Simulation summary

Formula & System & Theory & Remark & E$_{kin}$,proj(t = 37.6 fs) [eV] & E$_{kin}$,proj(t = 45.9 fs) [eV] & E$_{kin}$,proj(t = 53.4 fs) [eV] & E$_{kin}$,proj(t = 77.4 fs) [eV] & E$_{kin}$,proj(t = 113.4 fs) [eV] & E$_{kin}$,proj(t = 140.4 fs) [eV] \\
\hline
amorphous HfO$_{2}$ bearing 6.7 surface OH per nm² & one impact of a neutral 25 eV Ar atom, incidence ⊥ surface, H 1.81 Å off the incident axis at depth 0.8 Å, O 1.95 Å off it at depth 1.2 Å, slab T = 0 K, depth from the top host atom (+ below, − above) & r2SCAN molecular dynamics & the total energy wasn't well conserved; one trajectory, not a mean; a learned potential made the glass & 17.72 & 11.22 & 6.11 & 9.99 & 11.21 & 10.75 \\